{"compound": "Hf2ZrTaN4", "space_group": "I-4m2", "method": "SevenNet-l3i5 (machine-learned potential)", "bulk modulus [GPa]": 279}
{"compound": "SrCd", "space_group": "Pm-3m", "method": "r²SCAN", "bulk modulus [GPa]": 27}